crystal & space group & system & functional & remark & result \\
\hline
BiCl$_6$CoTl & P312 & $\mathrm{S_{Cl}}$ center, substitution level 1/18 & DFT-PBEsol & - & net spin moment of the cell 8 μB; largest spin moment on one atom 2.482 μB \\
CuFeCl3Br & P1 & neutral Fe-on-Cu antisite, 24-atom cell & DFT-PBEsol & doubtful: the moment doesn't fit the electron count, so bands are partly filled on this k-mesh & net spin moment of the cell 3.882 μB; largest spin moment on one atom 3.486 μB \\
Ag2HgSnS2Se2 & Fmm2 & As substituting for S, 25% As & rev-vdW-DF2 & doubtful & net spin moment of the cell 0.000 μB; largest spin moment on one atom 0.000 μB \\
Fe$_3$Si & Fm$\bar{3}$m & $\mathrm{In_{Si}}$ center, substitution level 1/8 & DFT-r2SCAN & doubtful & net spin moment of the cell 54.09 μB \\
MgZn3S4 & P3m1 & neutral Zn vacancy (site 5 of 6), 48-atom cell & MS0 & doubtful & net spin moment of the cell 1.965 μB \\
MoO$_5$Sr$_2$ & C2/m & $\mathrm{Y_{Sr}}$ center (6-fold site), substitution level 1/8 & r2SCAN+rVV10 & - & net spin moment of the cell 1 μB; largest spin moment on one atom 0.406 μB \\
Mg$_2$Nb$_2$O$_7$ & P$\bar{1}$ & $\mathrm{Nb_{i}}$[0] center, 44 atoms per supercell & mBEEF & - & net spin moment of the cell 1 μB; largest spin moment on one atom 0.639 μB \\
MgO$_8$Ta$_2$Zr & P2 & $\mathrm{P_{O}}$ center (site 2 of 4), substitution level 1/16 & optB88-vdW & - & net spin moment of the cell 1 μB; largest spin moment on one atom 0.482 μB \\
AgAsSe$_4$Tl$_2$ & P1 & $\mathrm{As_{Se}}$[0] center (site 3 of 4), 32 atoms per supercell & MS1 & - & net spin moment of the cell 1 μB; largest spin moment on one atom 0.187 μB \\
BaMnAs2O8 & C2/m & neutral As vacancy, 36-atom cell & r2SCAN+rVV10 & not the ground state; doubtful & net spin moment of the cell 8 μB; largest spin moment on one atom 2.870 μB \\
Al$_7$As$_4$Sb$_3$ & Imm2 & $\mathrm{V_{Al}}$[0] center (site 1 of 4), 28 atoms per supercell & DFT-r2SCAN & doubtful & net spin moment of the cell 0.406 μB; largest spin moment on one atom 0.125 μB \\
CoLa$_2$NiO$_6$ & R$\bar{3}$ & $\mathrm{Sn_{Ni}}$ center, substitution level 1/4 & r2SCAN+rVV10 & - & net spin moment of the cell 7.998 μB; largest spin moment on one atom 1.571 μB \\
CrF$_6$GaIn & C2 & $\mathrm{V_{F}}$[0] center (site 3 of 3), 27 atoms per supercell & DFT-PBEsol & - & net spin moment of the cell 11 μB; largest spin moment on one atom 3.201 μB \\
Ag$_3$AlGa$_2$Se$_6$ & I$\bar{4}$ & $\mathrm{Hg_{Ga}}$ center (site 2 of 3), substitution level 1/4 & DFT-PBEsol & doubtful & net spin moment of the cell 0.220 μB; largest spin moment on one atom 0.021 μB \\
ordered W$_{0.5}$Mo$_{0.5}$S$_{0.5}$Se$_{1.5}$ & Pmm2 & $\mathrm{Mo_{Se}}$[0] center (site 2 of 3), 48 atoms per supercell & DFT (LDA) & - & net spin moment of the cell 2 μB; largest spin moment on one atom 1.750 μB \\
Bi$_2$MnNiO$_6$ & P2$_1$/c & $\mathrm{Sn_{Bi}}$ center, substitution level 1/8 & BEEF-vdW & doubtful: the moment doesn't fit the electron count, so bands are partly filled on this k-mesh & net spin moment of the cell 20.62 μB; largest spin moment on one atom 3.497 μB \\
NiSiV & P3m1 & $\mathrm{In_{Si}}$ center (next to 4 Ni), substitution level 1/12 & DFT-PBEsol & doubtful: the cells may be in different spin or electronic states, so their differences needn't come from the stated change & net spin moment of the cell 1.1 μB; largest spin moment on one atom 0.213 μB \\
Pb$_7$S$_8$Sn & P4/mmm & $\mathrm{S_{Pb}}$[0] center (site 4 of 4), 32 atoms per supercell & r2SCAN+rVV10 & doubtful: the moment doesn't fit the electron count, so bands are partly filled on this k-mesh & net spin moment of the cell 2.518 μB; largest spin moment on one atom 1.489 μB \\
D022 Pd$_3$V & - & $\mathrm{W_{V}}$ center, substitution level 1/8 & DFT-r2SCAN & doubtful & net spin moment of the cell 9.285 μB \\
Ca$_2$CrO$_7$P & Cm & $\mathrm{V_{Ca}}$[0] center, 33 atoms per supercell & DFT-r2SCAN & - & net spin moment of the cell 1 μB \\
CoCs$_2$O$_4$Si & Cmc2$_1$ & $\mathrm{B_{Si}}$ center, substitution level 1/4 & DFT-r2SCAN & - & net spin moment of the cell 13 μB; largest spin moment on one atom 2.726 μB \\
AlCrGa$_2$O$_6$ & R3 & $\mathrm{Ni_{Cr}}$ center, substitution level 1/4 & DFT-PBEsol & - & net spin moment of the cell 10 μB; largest spin moment on one atom 2.327 μB \\
GeO$_4$Zr & C2/c & $\mathrm{Bi_{Ge}}$ center, substitution level 1/4 & LAK & - & net spin moment of the cell 1 μB; largest spin moment on one atom 0.157 μB \\
ordered Ge$_{0.875}$Si$_{0.125}$ & Pm & $\mathrm{Ge_{i}}$[0] center, 64 atoms per supercell & SOGGA & doubtful: the moment doesn't fit the electron count, so bands are partly filled on this k-mesh & net spin moment of the cell 0.513 μB; largest spin moment on one atom 0.066 μB \\